{"compound": "Fe7ZnSi4O16", "space_group": "Pc", "system": "(010) slab, on: cation", "method": "r2SCAN+U", "adsorption energy of O on a metal or metalloid ion [eV]": 1.14}
{"compound": "W4RuMg3O16", "space_group": "P2/c", "system": "(010) slab, on: cation", "method": "r2SCAN+U", "adsorption energy of O on a metal or metalloid ion [eV]": -0.17}